First-principles data

- HgSO4 (Pmn21, no. 31), (100) facet, d_slab = 13.1 Å: PBE (remark: doubtful: it includes the strain energy of another functional's geometry) surface formation energy 0.23 J m-2